DFT results

interstitial boron near the interface of SiO2 on Si3N4, 1.1 Å into the amorphous Si3N4 from interface 2, bonded to 1 N + 2 O at charge +3, bonded to 1 N + 1 O + 1 Si at charge -1 by HISS (remark: one site in one model; a metastable level in HSE06; includes a wider rearrangement of the stack; its rebonding leaves an atom further out short of a bond; the defect moves or rebonds away from this site; the same calculation in HSE06 missed its lab check) => transition level above valence band of amorphous Si3N4 (+3/+2) 2.25 eV